DFT results

binary-encounter-Bethe (BEB) theory on Hartree-Fock orbitals with an ωB97M-V threshold gives gaseous SiF3(OSiMe3) (name: trifluoro(trimethylsiloxy)silane) (remark: not checked against measurements) an electron-impact ionization rate coefficient (Maxwellian electrons, kT = 2 eV) of 1.7e-16 m³/s, an electron-impact ionization rate coefficient (Maxwellian electrons, kT = 3 eV) of 1.7e-15 m³/s, an electron-impact ionization rate coefficient (Maxwellian electrons, kT = 5 eV) of 1.4e-14 m³/s and an electron-impact ionization rate coefficient (Maxwellian electrons, kT = 10 eV) of 9.1e-14 m³/s.

binary-encounter-Bethe (BEB) theory on Hartree-Fock orbitals with an ωB97M-V threshold predicts that gaseous GeCl3(OtBu) (name: (tert-butoxy)trichlorogermane) (remark: not checked against measurements) has an electron-impact ionization rate coefficient (Maxwellian electrons, kT = 2 eV) of 2.4e-16 m³/s, an electron-impact ionization rate coefficient (Maxwellian electrons, kT = 3 eV) of 2.7e-15 m³/s, an electron-impact ionization rate coefficient (Maxwellian electrons, kT = 5 eV) of 2.2e-14 m³/s and an electron-impact ionization rate coefficient (Maxwellian electrons, kT = 10 eV) of 1.4e-13 m³/s.

binary-encounter-Bethe (BEB) theory on Hartree-Fock orbitals with an ωB97M-V threshold gives gaseous IrBr(CO)2 (name: bromodicarbonyliridium) (remark: not checked against measurements; Hartree-Fock's electronic state may differ from DFT's) an electron-impact ionization rate coefficient (Maxwellian electrons, kT = 2 eV) of 3.6e-16 m³/s, an electron-impact ionization rate coefficient (Maxwellian electrons, kT = 3 eV) of 2.9e-15 m³/s, an electron-impact ionization rate coefficient (Maxwellian electrons, kT = 5 eV) of 1.8e-14 m³/s and an electron-impact ionization rate coefficient (Maxwellian electrons, kT = 10 eV) of 9.3e-14 m³/s.

binary-encounter-Bethe (BEB) theory on Hartree-Fock orbitals with an ωB97M-V threshold gives gaseous Mo(EtCp)(CO)(NO) (name: carbonyl(ethylcyclopentadienyl)(nitrosyl)molybdenum) (remark: not checked against measurements; its ionization threshold is unsure; Hartree-Fock's electronic state may differ from DFT's) an electron-impact ionization rate coefficient (Maxwellian electrons, kT = 2 eV) of 1.4e-15 m³/s, an electron-impact ionization rate coefficient (Maxwellian electrons, kT = 3 eV) of 7.7e-15 m³/s, an electron-impact ionization rate coefficient (Maxwellian electrons, kT = 5 eV) of 4e-14 m³/s and an electron-impact ionization rate coefficient (Maxwellian electrons, kT = 10 eV) of 1.8e-13 m³/s.

binary-encounter-Bethe (BEB) theory on Hartree-Fock orbitals with an ωB97M-V threshold gives gaseous Co(CO)2(NO)(PH3) (name: dicarbonyl(nitrosyl)(phosphine)cobalt) (remark: not checked against measurements; its ionization threshold is unsure; Hartree-Fock's electronic state may differ from DFT's; spin-contaminated) an electron-impact ionization rate coefficient (Maxwellian electrons, kT = 2 eV) of 2.9e-16 m³/s, an electron-impact ionization rate coefficient (Maxwellian electrons, kT = 3 eV) of 2e-15 m³/s, an electron-impact ionization rate coefficient (Maxwellian electrons, kT = 5 eV) of 1.3e-14 m³/s and an electron-impact ionization rate coefficient (Maxwellian electrons, kT = 10 eV) of 7.4e-14 m³/s.

binary-encounter-Bethe (BEB) theory on Hartree-Fock orbitals with an ωB97M-V threshold predicts that gaseous Mo(CO)2(PH3) (name: dicarbonyl(phosphine)molybdenum) (remark: not checked against measurements; Hartree-Fock's electronic state may differ from DFT's) has an electron-impact ionization rate coefficient (Maxwellian electrons, kT = 2 eV) of 1.6e-15 m³/s, an electron-impact ionization rate coefficient (Maxwellian electrons, kT = 3 eV) of 8e-15 m³/s, an electron-impact ionization rate coefficient (Maxwellian electrons, kT = 5 eV) of 3.5e-14 m³/s and an electron-impact ionization rate coefficient (Maxwellian electrons, kT = 10 eV) of 1.4e-13 m³/s.

binary-encounter-Bethe (BEB) theory on Hartree-Fock orbitals with an ωB97M-V threshold gives gaseous IrHF (name: fluorohydridoiridium) (remark: not checked against measurements; Hartree-Fock's electronic state may differ from DFT's; a ground state's spin is unsure) an electron-impact ionization rate coefficient (Maxwellian electrons, kT = 2 eV) of 2.2e-16 m³/s, an electron-impact ionization rate coefficient (Maxwellian electrons, kT = 3 eV) of 1.7e-15 m³/s, an electron-impact ionization rate coefficient (Maxwellian electrons, kT = 5 eV) of 1.1e-14 m³/s and an electron-impact ionization rate coefficient (Maxwellian electrons, kT = 10 eV) of 5.3e-14 m³/s.

binary-encounter-Bethe (BEB) theory on Hartree-Fock orbitals with an ωB97M-V threshold predicts that gaseous Fe(CO)4(PH3) (name: tetracarbonyl(phosphine)iron) (remark: not checked against measurements; its ionization threshold is unsure; Hartree-Fock's electronic state may differ from DFT's) has an electron-impact ionization rate coefficient (Maxwellian electrons, kT = 2 eV) of 5e-16 m³/s, an electron-impact ionization rate coefficient (Maxwellian electrons, kT = 3 eV) of 3e-15 m³/s, an electron-impact ionization rate coefficient (Maxwellian electrons, kT = 5 eV) of 1.7e-14 m³/s and an electron-impact ionization rate coefficient (Maxwellian electrons, kT = 10 eV) of 9.6e-14 m³/s.

binary-encounter-Bethe (BEB) theory on Hartree-Fock orbitals with an ωB97M-V threshold gives gaseous Sn(NHMe)4 (name: tetrakis(methylamido)tin) (remark: not checked against measurements) an electron-impact ionization rate coefficient (Maxwellian electrons, kT = 2 eV) of 8.9e-16 m³/s, an electron-impact ionization rate coefficient (Maxwellian electrons, kT = 3 eV) of 5.9e-15 m³/s, an electron-impact ionization rate coefficient (Maxwellian electrons, kT = 5 eV) of 3.4e-14 m³/s and an electron-impact ionization rate coefficient (Maxwellian electrons, kT = 10 eV) of 1.7e-13 m³/s.

binary-encounter-Bethe (BEB) theory on Hartree-Fock orbitals with an ωB97M-V threshold gives gaseous YI (name: yttrium monoiodide) (remark: not checked against measurements; Hartree-Fock's electronic state may differ from DFT's) an electron-impact ionization rate coefficient (Maxwellian electrons, kT = 2 eV) of 2.8e-15 m³/s, an electron-impact ionization rate coefficient (Maxwellian electrons, kT = 3 eV) of 1.2e-14 m³/s, an electron-impact ionization rate coefficient (Maxwellian electrons, kT = 5 eV) of 4.4e-14 m³/s and an electron-impact ionization rate coefficient (Maxwellian electrons, kT = 10 eV) of 1.4e-13 m³/s.

binary-encounter-Bethe (BEB) theory on Hartree-Fock orbitals with an ωB97M-V threshold predicts that gaseous Ni(PMe3) (name: (trimethylphosphine)nickel) (remark: not checked against measurements; its ionization threshold is unsure; Hartree-Fock's electronic state may differ from DFT's; a ground state's spin is unsure) has an electron-impact ionization rate coefficient (Maxwellian electrons, kT = 2 eV) of 1.9e-15 m³/s, an electron-impact ionization rate coefficient (Maxwellian electrons, kT = 3 eV) of 6.9e-15 m³/s, an electron-impact ionization rate coefficient (Maxwellian electrons, kT = 5 eV) of 2.7e-14 m³/s and an electron-impact ionization rate coefficient (Maxwellian electrons, kT = 10 eV) of 1.1e-13 m³/s.

binary-encounter-Bethe (BEB) theory on Hartree-Fock orbitals with an ωB97M-V threshold gives gaseous ZrEtCl3 (name: trichloro(ethyl)zirconium) (remark: not checked against measurements; Hartree-Fock's electronic state may differ from DFT's) an electron-impact ionization rate coefficient (Maxwellian electrons, kT = 2 eV) of 2.8e-16 m³/s, an electron-impact ionization rate coefficient (Maxwellian electrons, kT = 3 eV) of 2.8e-15 m³/s, an electron-impact ionization rate coefficient (Maxwellian electrons, kT = 5 eV) of 2.1e-14 m³/s and an electron-impact ionization rate coefficient (Maxwellian electrons, kT = 10 eV) of 1.2e-13 m³/s.

binary-encounter-Bethe (BEB) theory on Hartree-Fock orbitals with an ωB97M-V threshold predicts that gaseous TMDSO (name: 1,1,3,3-tetramethyldisiloxane) (remark: not checked against measurements) has an electron-impact ionization rate coefficient (Maxwellian electrons, kT = 2 eV) of 2.7e-16 m³/s, an electron-impact ionization rate coefficient (Maxwellian electrons, kT = 3 eV) of 2.7e-15 m³/s, an electron-impact ionization rate coefficient (Maxwellian electrons, kT = 5 eV) of 2.1e-14 m³/s and an electron-impact ionization rate coefficient (Maxwellian electrons, kT = 10 eV) of 1.2e-13 m³/s.

binary-encounter-Bethe (BEB) theory on Hartree-Fock orbitals with an ωB97M-V threshold predicts that gaseous GaMe2(OCH2CF3) (name: dimethyl(2,2,2-trifluoroethoxo)gallium) (remark: not checked against measurements) has an electron-impact ionization rate coefficient (Maxwellian electrons, kT = 2 eV) of 1.7e-16 m³/s, an electron-impact ionization rate coefficient (Maxwellian electrons, kT = 3 eV) of 1.7e-15 m³/s, an electron-impact ionization rate coefficient (Maxwellian electrons, kT = 5 eV) of 1.3e-14 m³/s and an electron-impact ionization rate coefficient (Maxwellian electrons, kT = 10 eV) of 8.4e-14 m³/s.

binary-encounter-Bethe (BEB) theory on Hartree-Fock orbitals with an ωB97M-V threshold gives gaseous AlH2(hmds) (name: (bis(trimethylsilyl)amido)dihydridoaluminium) (remark: not checked against measurements) an electron-impact ionization rate coefficient (Maxwellian electrons, kT = 2 eV) of 5.5e-16 m³/s, an electron-impact ionization rate coefficient (Maxwellian electrons, kT = 3 eV) of 4.9e-15 m³/s, an electron-impact ionization rate coefficient (Maxwellian electrons, kT = 5 eV) of 3.5e-14 m³/s and an electron-impact ionization rate coefficient (Maxwellian electrons, kT = 10 eV) of 1.9e-13 m³/s.

binary-encounter-Bethe (BEB) theory on Hartree-Fock orbitals with an ωB97M-V threshold gives gaseous SnF4(C2H4) (name: (ethylene)tetrafluorotin) (remark: not checked against measurements) an electron-impact ionization rate coefficient (Maxwellian electrons, kT = 2 eV) of 4.7e-17 m³/s, an electron-impact ionization rate coefficient (Maxwellian electrons, kT = 3 eV) of 6e-16 m³/s, an electron-impact ionization rate coefficient (Maxwellian electrons, kT = 5 eV) of 6.2e-15 m³/s and an electron-impact ionization rate coefficient (Maxwellian electrons, kT = 10 eV) of 4.7e-14 m³/s.

binary-encounter-Bethe (BEB) theory on Hartree-Fock orbitals with an ωB97M-V threshold gives gaseous SnCl3(NC4H8) (name: trichloro(pyrrolidino)tin) (remark: not checked against measurements) an electron-impact ionization rate coefficient (Maxwellian electrons, kT = 2 eV) of 4.1e-16 m³/s, an electron-impact ionization rate coefficient (Maxwellian electrons, kT = 3 eV) of 3.7e-15 m³/s, an electron-impact ionization rate coefficient (Maxwellian electrons, kT = 5 eV) of 2.7e-14 m³/s and an electron-impact ionization rate coefficient (Maxwellian electrons, kT = 10 eV) of 1.5e-13 m³/s.

binary-encounter-Bethe (BEB) theory on Hartree-Fock orbitals with an ωB97M-V threshold predicts that gaseous Si(OtBu)2 (name: bis(tert-butoxo)silicon) (remark: not checked against measurements) has an electron-impact ionization rate coefficient (Maxwellian electrons, kT = 2 eV) of 5.4e-16 m³/s, an electron-impact ionization rate coefficient (Maxwellian electrons, kT = 3 eV) of 4.3e-15 m³/s, an electron-impact ionization rate coefficient (Maxwellian electrons, kT = 5 eV) of 2.9e-14 m³/s and an electron-impact ionization rate coefficient (Maxwellian electrons, kT = 10 eV) of 1.6e-13 m³/s.

binary-encounter-Bethe (BEB) theory on Hartree-Fock orbitals with an ωB97M-V threshold predicts that gaseous BCl2(OSiMe3) (name: dichloro(trimethylsiloxy)borane) (remark: not checked against measurements) has an electron-impact ionization rate coefficient (Maxwellian electrons, kT = 2 eV) of 2.7e-16 m³/s, an electron-impact ionization rate coefficient (Maxwellian electrons, kT = 3 eV) of 2.8e-15 m³/s, an electron-impact ionization rate coefficient (Maxwellian electrons, kT = 5 eV) of 2.2e-14 m³/s and an electron-impact ionization rate coefficient (Maxwellian electrons, kT = 10 eV) of 1.3e-13 m³/s.

binary-encounter-Bethe (BEB) theory on Hartree-Fock orbitals with an ωB97M-V threshold gives gaseous InCl3 (name: indium trichloride) (remark: not checked against measurements) an electron-impact ionization rate coefficient (Maxwellian electrons, kT = 2 eV) of 1.9e-16 m³/s, an electron-impact ionization rate coefficient (Maxwellian electrons, kT = 3 eV) of 2e-15 m³/s, an electron-impact ionization rate coefficient (Maxwellian electrons, kT = 5 eV) of 1.5e-14 m³/s and an electron-impact ionization rate coefficient (Maxwellian electrons, kT = 10 eV) of 8.6e-14 m³/s.

binary-encounter-Bethe (BEB) theory on Hartree-Fock orbitals with an ωB97M-V threshold predicts that gaseous Si(CF3) (name: (trifluoromethyl)silicon) (remark: not checked against measurements) has an electron-impact ionization rate coefficient (Maxwellian electrons, kT = 2 eV) of 3.4e-16 m³/s, an electron-impact ionization rate coefficient (Maxwellian electrons, kT = 3 eV) of 2e-15 m³/s, an electron-impact ionization rate coefficient (Maxwellian electrons, kT = 5 eV) of 1e-14 m³/s and an electron-impact ionization rate coefficient (Maxwellian electrons, kT = 10 eV) of 4.8e-14 m³/s.

binary-encounter-Bethe (BEB) theory on Hartree-Fock orbitals with an ωB97M-V threshold gives gaseous PHF (name: fluorohydridophosphorus) (remark: not checked against measurements) an electron-impact ionization rate coefficient (Maxwellian electrons, kT = 2 eV) of 1.5e-16 m³/s, an electron-impact ionization rate coefficient (Maxwellian electrons, kT = 3 eV) of 1.1e-15 m³/s, an electron-impact ionization rate coefficient (Maxwellian electrons, kT = 5 eV) of 6.4e-15 m³/s and an electron-impact ionization rate coefficient (Maxwellian electrons, kT = 10 eV) of 3.2e-14 m³/s.

binary-encounter-Bethe (BEB) theory on Hartree-Fock orbitals with an ωB97M-V threshold gives gaseous RhClBr (name: bromochlororhodium) (remark: not checked against measurements; Hartree-Fock's electronic state may differ from DFT's) an electron-impact ionization rate coefficient (Maxwellian electrons, kT = 2 eV) of 3.5e-16 m³/s, an electron-impact ionization rate coefficient (Maxwellian electrons, kT = 3 eV) of 2.9e-15 m³/s, an electron-impact ionization rate coefficient (Maxwellian electrons, kT = 5 eV) of 1.8e-14 m³/s and an electron-impact ionization rate coefficient (Maxwellian electrons, kT = 10 eV) of 8.9e-14 m³/s.

binary-encounter-Bethe (BEB) theory on Hartree-Fock orbitals with an ωB97M-V threshold predicts that gaseous MoCl(PMe3) (name: chloro(trimethylphosphine)molybdenum) (remark: not checked against measurements; Hartree-Fock's electronic state may differ from DFT's) has an electron-impact ionization rate coefficient (Maxwellian electrons, kT = 2 eV) of 1.1e-15 m³/s, an electron-impact ionization rate coefficient (Maxwellian electrons, kT = 3 eV) of 6.7e-15 m³/s, an electron-impact ionization rate coefficient (Maxwellian electrons, kT = 5 eV) of 3.6e-14 m³/s and an electron-impact ionization rate coefficient (Maxwellian electrons, kT = 10 eV) of 1.6e-13 m³/s.

binary-encounter-Bethe (BEB) theory on Hartree-Fock orbitals with an ωB97M-V threshold predicts that gaseous GaH2(NH3) (name: amminedihydridogallium) (remark: not checked against measurements) has an electron-impact ionization rate coefficient (Maxwellian electrons, kT = 2 eV) of 1e-15 m³/s, an electron-impact ionization rate coefficient (Maxwellian electrons, kT = 3 eV) of 4.5e-15 m³/s, an electron-impact ionization rate coefficient (Maxwellian electrons, kT = 5 eV) of 1.8e-14 m³/s and an electron-impact ionization rate coefficient (Maxwellian electrons, kT = 10 eV) of 6.8e-14 m³/s.

binary-encounter-Bethe (BEB) theory on Hartree-Fock orbitals with an ωB97M-V threshold gives gaseous Co(MeCp)(CO) (name: carbonyl(methylcyclopentadienyl)cobalt) (remark: not checked against measurements; Hartree-Fock's electronic state may differ from DFT's) an electron-impact ionization rate coefficient (Maxwellian electrons, kT = 2 eV) of 7.2e-16 m³/s, an electron-impact ionization rate coefficient (Maxwellian electrons, kT = 3 eV) of 4.4e-15 m³/s, an electron-impact ionization rate coefficient (Maxwellian electrons, kT = 5 eV) of 2.4e-14 m³/s and an electron-impact ionization rate coefficient (Maxwellian electrons, kT = 10 eV) of 1.2e-13 m³/s.

binary-encounter-Bethe (BEB) theory on Hartree-Fock orbitals with an ωB97M-V threshold predicts that gaseous SnH3(NHMe) (name: trihydrido(methylamido)tin) (remark: not checked against measurements) has an electron-impact ionization rate coefficient (Maxwellian electrons, kT = 2 eV) of 3.5e-16 m³/s, an electron-impact ionization rate coefficient (Maxwellian electrons, kT = 3 eV) of 2.6e-15 m³/s, an electron-impact ionization rate coefficient (Maxwellian electrons, kT = 5 eV) of 1.6e-14 m³/s and an electron-impact ionization rate coefficient (Maxwellian electrons, kT = 10 eV) of 7.7e-14 m³/s.

binary-encounter-Bethe (BEB) theory on Hartree-Fock orbitals with an ωB97M-V threshold predicts that gaseous HfMe2 (name: dimethylhafnium) (remark: not checked against measurements; Hartree-Fock's electronic state may differ from DFT's; the spin-orbit correction may lower a closed shell slightly too much) has an electron-impact ionization rate coefficient (Maxwellian electrons, kT = 2 eV) of 1.8e-15 m³/s, an electron-impact ionization rate coefficient (Maxwellian electrons, kT = 3 eV) of 7.9e-15 m³/s, an electron-impact ionization rate coefficient (Maxwellian electrons, kT = 5 eV) of 3.2e-14 m³/s and an electron-impact ionization rate coefficient (Maxwellian electrons, kT = 10 eV) of 1.2e-13 m³/s.

binary-encounter-Bethe (BEB) theory on Hartree-Fock orbitals with an ωB97M-V threshold predicts that gaseous Ni(OH) (name: hydroxonickel) (remark: not checked against measurements; Hartree-Fock's electronic state may differ from DFT's) has an electron-impact ionization rate coefficient (Maxwellian electrons, kT = 2 eV) of 2.5e-16 m³/s, an electron-impact ionization rate coefficient (Maxwellian electrons, kT = 3 eV) of 1.6e-15 m³/s, an electron-impact ionization rate coefficient (Maxwellian electrons, kT = 5 eV) of 8.1e-15 m³/s and an electron-impact ionization rate coefficient (Maxwellian electrons, kT = 10 eV) of 3.6e-14 m³/s.

binary-encounter-Bethe (BEB) theory on Hartree-Fock orbitals with an ωB97M-V threshold gives gaseous RhH(PF3)3 (name: hydridotris(trifluorophosphine)rhodium) (remark: not checked against measurements; Hartree-Fock's electronic state may differ from DFT's) an electron-impact ionization rate coefficient (Maxwellian electrons, kT = 2 eV) of 2.7e-16 m³/s, an electron-impact ionization rate coefficient (Maxwellian electrons, kT = 3 eV) of 2.1e-15 m³/s, an electron-impact ionization rate coefficient (Maxwellian electrons, kT = 5 eV) of 1.5e-14 m³/s and an electron-impact ionization rate coefficient (Maxwellian electrons, kT = 10 eV) of 9.3e-14 m³/s.

binary-encounter-Bethe (BEB) theory on Hartree-Fock orbitals with an ωB97M-V threshold predicts that gaseous La(SiH3)Cl2 (name: dichloro(silyl)lanthanum) (remark: not checked against measurements; Hartree-Fock's electronic state may differ from DFT's) has an electron-impact ionization rate coefficient (Maxwellian electrons, kT = 2 eV) of 7e-16 m³/s, an electron-impact ionization rate coefficient (Maxwellian electrons, kT = 3 eV) of 4.9e-15 m³/s, an electron-impact ionization rate coefficient (Maxwellian electrons, kT = 5 eV) of 2.9e-14 m³/s and an electron-impact ionization rate coefficient (Maxwellian electrons, kT = 10 eV) of 1.3e-13 m³/s.

binary-encounter-Bethe (BEB) theory on Hartree-Fock orbitals with an ωB97M-V threshold predicts that gaseous SnMeF2 (name: difluoro(methyl)tin) (remark: not checked against measurements) has an electron-impact ionization rate coefficient (Maxwellian electrons, kT = 2 eV) of 1.3e-16 m³/s, an electron-impact ionization rate coefficient (Maxwellian electrons, kT = 3 eV) of 1e-15 m³/s, an electron-impact ionization rate coefficient (Maxwellian electrons, kT = 5 eV) of 7.4e-15 m³/s and an electron-impact ionization rate coefficient (Maxwellian electrons, kT = 10 eV) of 4.4e-14 m³/s.